Simulation summary

compound, symmetry, case, theory, remark, lattice thermal conductivity at room temperature with defect scattering from force-constant changes only [W m⁻¹ K⁻¹]
4H-SiC, P63mc, "Mn on Si's site, 4H polytype, quasi-cubic (k) Si site, charge +1, 2 unpaired electrons, no free-carrier scattering, 1e20 defects/cm³, averaged over directions", PBEsol (partly with r2SCAN force constants) + T-matrix and Boltzmann transport, "the same calculation in r2SCAN missed its lab check on dopants that give free carriers; the defect's scattering is probably a little low; leaves out scattering by the defect's spin or reorientation; from a small supercell, whose images affect the defect strongly", 310